| compound | space group | theory | real part of the dielectric constant at a wavelength of 633 nm | optical dielectric constant (imaginary part, 633 nm) |
|---|---|---|---|---|
| La2AgAl3 | P6_3/mmc | r²SCAN | -3.0 | 28 |